Simulation summary

Within TM, Na2SeCl2Br4 (space group I4/m) is found to have a mean atomic volume of 27 Å³/atom. Pt2Pd5 (space group C2/m) (+2% biaxial strain in the (001) plane, other dimensions held) was studied in DFT (PBEsol), where its theoretical band gap equals 0.0 eV. rhombohedral ordered Rb1.5KLi0.5P (space group R-3m) was studied in WC (remark: doubtful), where its hole effective mass mh* harmonically averaged over directions equals 1.532 m_e. Within MACE-MPA-0 (machine-learned potential), tetragonal ordered TiFeCoAl0.5Ga0.5 (space group P-4m2) (on the lattice of Ti2Fe2Ir2AlGa) is found to have a stiffness matrix element C44 of 95.20 GPa, a Voigt-Reuss-Hill Poisson ratio ν_VRH of 0.208, a polycrystalline longitudinal sound velocity of 5.561 km s⁻¹, a transverse acoustic velocity vT in polycrystalline form of 3.376 km s⁻¹ and a θD from elastic constants of 465.9 K.